Formula & Symmetry & Functional & Remark & Energy of mixing ΔE_mix (reference states: TaSe2 and TaTe2, both in space group P-3m1) [meV atom⁻¹] \\
\hline
Ta4TeSe7 & P3m1 & optB86b-vdW & doubtful: it includes the strain energy of another functional's geometry & 5.322 \\